First-principles data

Calculations on a 2D sheet of TcCl<sub>3</sub> (C2/m) (2-layer stack) with rVV10 yield an E<sub>vac</sub> − E<sub>F</sub> of 5.55 eV.

With DFT-HSE06, we obtain for Al<sub>2</sub>MnV (F-43m) a calculated minimum vertical band gap of 0.683 eV and a reciprocal of the direction-averaged inverse hole effective mass of 0.449 m_e.

With r2SCAN+D3(BJ), we obtain for neutral sulfur on the selenium site (S<sub>Se</sub>) in a sheet of ordered PtS<sub>1.5</sub>Se<sub>0.5</sub> (supercell size: 36 atoms) a calculated largest energy gap near the Fermi level of 1.853 eV and a calculated E<sub>LUMO</sub> − E<sub>HOMO</sub> of 1.853 eV.

With DFT-HSE06, we obtain for Ag<sub>7</sub>CuRh (Imm2) a DOS within ~0.4 eV of E<sub>F</sub> of 0.294 states/eV per atom and a ΔE<sub>mix</sub> vs. I4/mmm RhCu<sub>8</sub> and I4/mmm RhAg<sub>8</sub> of 28.70 meV/atom.

With DFT (LDA), we obtain for a (10-10)-oriented surface of Cd<sub>3</sub>S<sub>2</sub>Se (P6<sub>3</sub>mc) (slab thickness = 3.6 Å) an electron affinity of 4.19 eV.

With DFT-PBEsol, we obtain for NiPt<sub>3</sub>Co<sub>2</sub> (P-3) a unit cell dimension a of 5.292 Å and a cell parameter along the c axis of 6.445 Å.

With DFT-r2SCAN, we obtain for a (110)-oriented surface of Ir<sub>2</sub>ZrCa (P4/mmm) (slab thickness = 6.8 Å) a mean NN distance of 2.796 Å, a height difference between the highest and lowest nuclei in the film of 5.314 Å and a closest atom–atom distance of 2.649 Å.

Calculations on ordered CsPbI<sub>0.5</sub>Br<sub>2.5</sub> (Cm) with DFT-PBEsol yield a shear modulus (VRH average) of 6.56 GPa, a Young's modulus (Voigt–Reuss–Hill average) of 17.41 GPa, a maximum phonon frequency at Γ (simulation cell) of 141.4 cm-1, a ΔE<sub>mix</sub> vs. Cmcm CsPbI<sub>3</sub> and Cmcm CsPbBr<sub>3</sub> of 2.232 meV/atom, a ν<sub>H</sub> of 0.326 and a polycrystalline P-wave velocity of 2.214 km s⁻¹.

With DFT-PBEsol, we obtain for GaHgTlF<sub>6</sub> (P312) a direction-averaged optical dielectric constant of 2.733 and a n<sub>avg</sub> (long-wavelength limit, mean over directions) of 1.653.

With r2SCAN+SOC, we obtain for substitutional chlorine on the sulfur site (Cl<sub>S</sub>) in Y<sub>4</sub>SeS<sub>2</sub> (R-3m) (1 of 8 replaced) a DOS within ~0.4 eV of E<sub>F</sub> of 0.557 states/eV per atom.

Calculations on the (10-10) surface of La3FeAl3Si2 (P-62m) (6.1 Å film) with DFT-PBEsol yield a DOS within ~0.2 eV of E<sub>F</sub> of 1.039 states/eV per atom, a near-E<sub>F</sub> spin polarization of -23.68 % and a maximum local spin moment of 0.938 μ_B.

With rev-vdW-DF2, we obtain for substitutional platinum on the palladium site (Pt<sub>Pd</sub>) in PdLaP (P6<sub>3</sub>/mmc) (1 of 8 replaced) (remark: doubtful) a DOS within ~0.4 eV of E<sub>F</sub> of 0.387 states/eV per atom.

With DFT-r2SCAN, we obtain for substitutional aluminum on the zinc site (Al<sub>Zn</sub>) (site 4 of 5) in ordered ZnS<sub>0.625</sub>Se<sub>0.375</sub> (Pmm2) (1 of 16 replaced) a unit cell dimension a of 3.932 Å, a lattice parameter b of 15.57 Å, a cell parameter along the c axis of 5.473 Å, a mean distance between the dopant and its 4 nearest neighbours of 2.304 Å and a per-atom volume change ΔV/V<sub>0</sub> of 1.134 %.

Calculations on GaCo<sub>2</sub>Y<sub>2</sub> (P4/mbm) with DFT-r2SCAN (remark: doubtful: it relaxed to a cell whose proportions differ from the given one's by over 8%) yield a volume of 19.2 Å³ per atom.

Calculations on BeMg<sub>3</sub>Ge<sub>4</sub>P<sub>8</sub> (C2) with evGW@r2SCAN yield a strong-absorption edge at α = 10 × 10⁴ cm⁻¹ of 2.996 eV, a spectral reflectance at 589 nm of 26.99 %, an index of refraction at 589 nm of 3.162, an extinction coefficient k at 589 nm of 0.001, an index of refraction at 193 nm of 2.200 and an extinction coefficient k at 193 nm of 2.649.

With DFT (LDA), we obtain for PtMo<sub>3</sub>Se<sub>2</sub>S<sub>2</sub>Te<sub>4</sub> (Cm) (remark: doubtful: it includes the strain energy of another functional's geometry) an E<sub>form</sub> of -0.45 eV per atom.